Calculated properties

Ni5Cu in P4/mmm
functional: PBEsol+SOC
density of states N(E) averaged over approximately E$_{F}$ ± 0.2 eV: 1.481 states/eV per atom
maximum local spin moment: 0.649 μB
maximum absolute local orbital moment: 0.046 μB